First-principles data

compound	system	method	remark	result
F-terminated Ge(111)	reaction H2(g) + F* → H* + HF(g) (exchange with a surface group; the two bonds swap partners) at a surface Ge atom, 1.25 nm² cell	HSE06-D3(BJ)//r²SCAN+rVV10 with a CCSD(T) cluster correction	not checked against measurements; a state may be no true minimum	energy of the adsorbed products relative to the separated reactants, before desorption -0.24 eV; product desorption energy 0.21 eV
conversion of NH3* and I* to NH2* and HI* on the Si-terminated (210) facet of TiSi (unit cell with b < c < a)	-	r²SCAN+rVV10//rev-vdW-DF2	not checked against measurements	surface reaction energy ΔE, each adsorbate in its own cell 1.47 eV
the reaction CH3C(CH2)C(CH3)CH3* → dmbd* + H* on Ru(10-15)	dmbd: 2,3-dimethylbutadiene	optB88-vdW//rev-vdW-DF2	not checked against measurements	surface reaction energy ΔE, each adsorbate in its own cell -0.61 eV
surface reaction CH3NC(ads) + O(ads) → CH2NC(ads) + OH(ads) on W(110)	-	r²SCAN+rVV10//rev-vdW-DF2	not checked against measurements	surface reaction energy ΔE, each adsorbate in its own cell 1.35 eV
the reaction MoO2I2* → MoO2I* + I* on Mo(321)	-	RPBE//rev-vdW-DF2	this method puts whole depositions too far uphill	surface reaction energy ΔE, each adsorbate in its own cell -0.24 eV
bare Cu(111) surface	reaction CoCp2 → C10H9Co* + H* (by C-H scission; CoCp2 = bis(cyclopentadienyl)cobalt), 0.88 nm² cell	RPBE//r²SCAN+rVV10	not checked against measurements	reaction energy from the separated reactants to the adsorbed products, with the surface annealed 0.64 eV
surface-fluorinated monoclinic HfO2(-111) (F coverage: 18.3 atoms/nm²)	ligand transfer F* + AlCl(CH3)2 → Cl* + AlF(CH3)2, which hands Cl to a top Hf atom (originally bonded to 5 F and 3 O), 1.31 nm² cell	ωB97M-V//r²SCAN+rVV10	not checked against measurements; the ligand ends on another atom; the starting site has a lower form; the surface is metastable, as it has a lower form	E_rxn, isolated reactants to isolated products 0.11 eV; E_des of the gaseous product 1.20 eV
elementary step CHC* → C2* + H* on the Al-terminated (110) surface of γ-TiAl	-	RPBE//rev-vdW-DF2	not checked against measurements	surface reaction energy ΔE, each adsorbate in its own cell 0.36 eV
cleavage of iodine from surface-bound WO2I, with WO2 and I both staying adsorbed, on tetragonal WSi2(112) terminated by silicon	-	r²SCAN+rVV10//rev-vdW-DF2	this method puts whole depositions too far uphill; the surface itself rearranges	surface reaction energy ΔE, each adsorbate in its own cell 0.04 eV
reaction Ti(N(CH3)2)(NH2)* → Ti(N(CH3)2)* + NH2* on N/Ti-terminated TiN(100)	-	rev-vdW-DF2	this method puts whole depositions too far uphill	surface reaction energy ΔE, each adsorbate in its own cell 1.95 eV
the reaction cyclo[CH(O)CHCHCHCH]* → cyclo[CCH(O)CHCHCH]* + H* on Rh(211)	-	rev-vdW-DF2	not checked against measurements	surface reaction energy ΔE, each adsorbate in its own cell 0.01 eV
CH2NCH* → CHNCH* + H* on Al/Ir-terminated IrAl(110)	-	r²SCAN+rVV10//rev-vdW-DF2	not checked against measurements	surface reaction energy ΔE, each adsorbate in its own cell -0.51 eV